Computed values

bare (0001)-oriented ruthenium surface, surface Ru atom (bonded to 9 Ru, and to O of the adsorbate; level with the adsorbate-free surface's top heavy atom) beside intact adsorbed EtOH, coverage 0.99 per nm² by r2SCAN+rVV10 => length of the shortest ruthenium–ruthenium bond 2.60 angstrom, longest Ru–Ru bond length 2.73 angstrom, bond length between surface Ru and adsorbate O 2.25 angstrom